Computed values

Ba2ZnF6 (I4/m) | DFT-HSE06 | calculated band gap: 7.65 eV
Be2CuRu (P4/mmm) | DFT-PBEsol | density: 7.49 g/cm³ | states at Fermi level: 0.44 per eV per atom
BaCd2Mg2 (P4/nmm) | r²SCAN, for the best-conducting or the mean polarisation | energy of the lowest plasmon for the best-conducting or the mean polarisation: 8.68 eV
Al4CaSc (R-3m) | DFT-PBEsol | logarithmic mean energy of the phonons that couple: 23.6 meV | product of λ and the phonons' mean square energy: 217 meV²
ScO(OH) (Cmc21) | DFT-r2SCAN | volume: 10.6 Å³/atom
B2C4La (Cc) | DFT-PBEsol | mean linear thermal expansion at 300 K in the full quasi-harmonic approximation by PBEsol: 3.1 10⁻⁶/K | share of the positive part of the expansion at 300 K that modes with a negative Grüneisen parameter cancel, by PBEsol: 0.0 %
Be3GaLiS5 (P1) | DFT-r2SCAN | volume: 16.3 Å³/atom
Li2SO4 (I-42m) | DFT-PBEsol | density: 2.26 g/cm³ [expt.: Li2SO4 (monoclinic, P21/c): density = 2.22 g/cm³]
Se2Th (Pnma) | r²SCAN, of the electrons alone, at long wavelengths | birefringence: 0.023 | refractive index: 3.144
Li2BaTiSe4 (I-42m) | DFT-r2SCAN | density: 4.06 g/cm³ | energy above competing phases: 24 meV/atom | cohesive energy: 4.12 eV/atom
Li2O2 (P-62m) | DFT-r2SCAN | hole mass in the heaviest direction: 3.35 mₑ | holes' distance to the next band at their edge: 0.00 eV | electrons' least distance to the next band, among the states near their edge: 0.07 eV | holes' least distance to the next band, among the states near their edge: 0.00 eV | distance from the electrons' edge to the other spin's: 0.00 eV | distance from the holes' edge to the other spin's: 0.00 eV
CdK4P2 (R-3m) | DFT-r2SCAN | volume: 36.1 Å³/atom
BiRbTe2 (R-3m), temperature: 300 | PET-OMAD, anharmonic (SCPH) (on a structure that the potential relaxed and DFT didn't) | lowest static frequency in the superlattice at 300 K by SCPH in a learned potential: 21 cm⁻¹ | static frequency of the softest mode that doubles the cell at 300 K by SCPH in a learned potential: 21 cm⁻¹ | static frequency of the lowest optical mode at Γ, if it's polar, at 300 K by SCPH in a learned potential: 51 cm⁻¹ | anharmonicity σ at 300 K by SCPH in a learned potential: 0.31 | vibrational free energy at 300 K by SCPH in a learned potential: -84.8 meV per atom | temperature from which it is stable by SCPH in a learned potential: 0.0 K
B2NiW (Pnma), element: Ni | r²SCAN, harmonic | lowest optical phonon at Γ (negative if imaginary) by r2SCAN: 107 cm⁻¹ | highest phonon at Γ without the LO shift by r2SCAN: 811 cm⁻¹ | lowest phonon among the waves that double the cell (negative if imaginary) by r2SCAN: 63 cm⁻¹ | most imaginary phonon (negative, or 0 if there is none) by r2SCAN: 0 cm⁻¹ | top of the phonon spectrum by r2SCAN: 829 cm⁻¹ | mean phonon frequency by r2SCAN: 398 cm⁻¹
As2Na2NiRu (P4/nmm) | DFT-r2SCAN | magnetic moment: 0.00 μB/atom
Li2P2Re (P4/mbm) | the learned potential PET-MAD, at its own relaxed structure and not DFT's | volume in a learned potential, at its own relaxed structure: 13.49 Å³ per atom | formation energy in a learned potential, at its own relaxed structures: -0.483 eV per atom | energy above rivals in a learned potential, at its own relaxed structures: 144 meV per atom